Calculated properties

| Compound | System | Theory | Remark | Reaction energy from separated reactants to separated products [eV] |
|---|---|---|---|---|
| interfacial Ge dangling bond (Si₂Ge back-bonds) at SiO$_{2}$ on unstrained Si$_{0.5}$Ge$_{0.5}$(001) | 1.4 Å into the Si0.5Ge0.5 from interface 1, total charge 0, reaction: Ge• + HF → Ge-F + H | RPBE | one path at one site in one model; not checked against measurements | 1.72 |